Calculations on Ti in fcc Cu at the Σ = 11 symmetric tilt boundary, GB plane (332), rotation axis [1-10] (solute at the most compressed Cu site of the GB, 1 atom per 1.20 nm²) with DFT-r2SCAN (remark: this method missed its lab check) yield a segregation energy relative to a substitutional site in bulk Cu (negative = favorable segregation) of 0.00 eV.